DFT-PBEsol predicts that C_{N} (site 2 of 4) in rhombohedral AlB5N6 [R3] (1 in 24) has a unit-cell parameter a of 4.595 Å, a lattice constant c of 13.00 Å, an average distance from the impurity site to the 3 nearest atoms of 1.579 Å and a relative change in volume per atom of 0.573 %. DFT-PBEsol gives a (001) slab of cubic MgF2 [Pa-3] (7.4 Å film) an E_vac − E_VBM of 8.2 eV. MACE-MPA-0 (machine-learned potential) predicts that orthorhombic La2Ni2Ga3Al [Cmmm] has a lowest optical phonon frequency at Γ (imaginary shown as negative) of 64.33 1/cm. DFT-PBE predicts that LiNbO3-type NiTiO3 (remark: not the ground state) has a highest Γ-point phonon frequency of the simulation cell of 719.9 1/cm. DFT-PBE gives a (010) slab of orthorhombic SnSiO4 [Cmmm] (9.8 Å film) a surface energy γ of 1.1 J m⁻². MACE-MPA-0 (machine-learned potential) gives monoclinic H2YGaO4 [Pm] a polycrystalline transverse sound velocity of 3.273 km/s and a Debye characteristic temperature from elastic data of 505.3 K. optB88-vdW gives Y_{Hf} (site 1 of 2) in D024 HfPt3 [P6_3/mmc] (1 in 8) an electronic DOS in a window of about ±0.4 eV centered on the Fermi energy of 0.338 states/eV per atom. DFT-PBE gives tetragonal RuCuAl2 [P4/mmm] an electronic DOS in a window of about ±0.2 eV centered on the Fermi energy of 0.300 states/eV per atom and an average electron speed at the Fermi level of 6.600 10⁵ m/s.